First-principles data

formula	symmetry	functional	theoretical smallest direct gap [eV]
ordered Sc0.5In0.5N	R3m, #160	r²SCAN0	3.328